First-principles data

formula; space group; case; method; remark; result; observed
WMoRuCo5; C2; -2.4% uniaxial strain along [010]; HSE06; -; "density of states within about 0.4 eV of the Fermi energy 0.474 states/eV per atom; strain energy 9.635 meV/atom; applied uniaxial stress (σ > 0 for tension) -11.24 GPa"; -
Tl4MnPbF12 (thallium manganese lead fluoride); R-3m; at 6 gigapascals; vdW-DF-cx; -; calculated band gap E_g 1.5 eV; -
InGaAlSb3 (indium gallium aluminum antimonide); Cm; under uniaxial strain of -1.5% in the [001] direction; HSE06; doubtful: the k-mesh, or the interpolation on it, may be too coarse; calculated lowest direct bandgap 1.020 eV; -
Cd4Se3Te; Cm; -1.2% (100) biaxial strain; PBEsol; doubtful: the gap is so narrow that the bands may be inverted; directional harmonic mean hole mass ⟨1/m_h*⟩⁻¹ 0.130 m₀; -
V15Co intermetallic; Cmmm; -; HSE06; -; calculated band gap E_g 0.0 eV; -
NaAcPb2S4 (sodium actinium lead sulfide); Cmme; -; BEEF-vdW; doubtful: it includes the strain energy of another functional's geometry; formation energy from the elements -1.3 eV per atom; -
Fe6GeO8; Fm-3m; at 6 GPa; PBEsol; -; "density of states within about 0.4 eV of the Fermi energy 0.817 states/eV per atom; spin polarization around the Fermi energy -96.68 %; largest atomic spin magnetic moment 1.915 Bohr magnetons"; -
Tl3WO3F3; R3; at 4 gigapascals; PBEsol; -; directional harmonic mean hole mass ⟨1/m_h*⟩⁻¹ 1.658 m₀; -
ZrCoGe2 (zirconium cobalt germanide); P4/nmm; -; r2SCAN; -; formation energy from the elements -0.5 eV per atom; -
δ-WC; -; -1.5% (11-20) biaxial strain; HSE06; -; "density of states within about 0.2 eV of the Fermi energy 0.095 states/eV per atom; strain energy 14.84 meV/atom; average in-plane stress (tensile positive) -15.61 GPa"; -
Mg2Zn3SSe4; R3m; -; r2SCAN; -; average electron effective mass 0.16 m₀; -
Cs3VO4 (cesium vanadium oxide); Imm2; -; HSE06; -; "mass per unit volume 4.354 g cm⁻³; mean nearest-neighbour distance 2.139 angstrom; lattice parameter a 6.407 angstrom; b-axis lattice constant 8.929 angstrom; cell parameter along the c axis 6.848 angstrom; average distance from the V site to its 4 nearest neighbors 1.710 angstrom"; -
Zr2NbB4 (zirconium niobium boride); Immm; -; PBEsol+SOC; -; density of states within about 0.2 eV of the Fermi energy 0.387 states/eV per atom; -
Cu2CrGaO4 (copper chromium gallium oxide); P-3m1; up-up-down spin configuration; PBEsol+SOC; -; magnetic moment per atom 0.1 Bohr magnetons per atom; -
γ-TeO2; P2_12_12_1; under uniaxial strain of +2% in the [001] direction; PBEsol; -; "photon energy at which the absorption coefficient reaches 10 μm⁻¹ 3.302 eV; reflectivity at 589 nm 19.91 %; refractive index n (λ = 589 nm) 2.611; extinction coefficient k at 589 nm 0.000; refractive index n (λ = 193 nm) 1.980; extinction coefficient k at 193 nm 1.658"; unstrained TeO2 (phase not stated): refractive index = 2.26 (single crystal, at 630 nm, anomalous Bragg diffraction geometry)
Mo3ReS6Te2; Imm2; (010) biaxial strain, ε_∥ = +1.5%, ε_⊥ = 0; rev-vdW-DF2; -; calculated band gap E_g 0.0 eV; -
HgZnSeTe; P1; P1 order with 58% unlike pairs; AM05; doubtful: it includes the strain energy of another functional's geometry; total-energy difference E − E(ordered Cc) 6.996 meV/atom; -
Mo2SSe2Te; P3m1; -; HSE03; -; calculated band gap E_g 0.7 eV; -
Cs3LuF6 (cesium lutetium fluoride); Fm-3m; -; HSE06; -; calculated lowest direct bandgap 7.663 eV; -
BaRhF6 (barium rhodium fluoride); R-3m; -; PBEsol; -; "density of states within about 0.2 eV of the Fermi energy 0.884 states/eV per atom; spin polarization around the Fermi energy -97.16 %; largest atomic spin magnetic moment 0.662 Bohr magnetons"; -
Bi2InGaC2O2; P3m1; -; PBEsol; -; lowest zone-center optical phonon frequency (negative if imaginary) 24.93 cm-1; -
C10H6O2; P-1; -; r²SCAN+D3(BJ); -; directional harmonic mean hole mass ⟨1/m_h*⟩⁻¹ 1.633 m₀; -
Fe3Co; Immm; -; MEAM (force field); -; mean atomic volume 12 Å³ per atom; -
BN; P-6m2; +1% uniaxial strain along [1-100]; GFN1-xTB (tight binding); doubtful; directional harmonic mean hole mass ⟨1/m_h*⟩⁻¹ 1.869 m₀; -